Simulation summary

PET-OMAD-S (machine-learned potential) run on TiHfSSe₃, neutral missing titanium atom in a sheet, 36-atom cell, from the pure elements finished: formation energy E_f = 5.8 eV
PET-OMat-S (machine-learned potential) run on triclinic NbTaC₂ in P1̄, #2, neutral missing tantalum atom (site 2 of 2), 32-atom cell, from the pure elements finished: formation energy E_f = 4.1 eV